InGaZnO4 (amorphous), Ga atom (neighbours O at 1.83, 1.84 and 1.92 Å; H at 1.62 Å; nearest metal In at 3.08 Å; 1.62 Å from the defect) at an O vacancy holding two H (charge +2; as one H on metal and a hydroxyl; the missing O was bonded to 2 In and 1 Ga; nearest metals Ga at 1.8 Å, In at 2.1 Å, In at 3.0 Å, Ga at 3.7 Å and Ga at 3.7 Å)
functional: r²SCAN ΔSCF
remark: not checked against measurements; a learned potential made the glass; without the cell's charged background, about 0.2 eV higher per unit of positive charge
Ga 2p XPS binding energy shift vs. the mean over Ga atoms in the defect-free film: 0.35 eV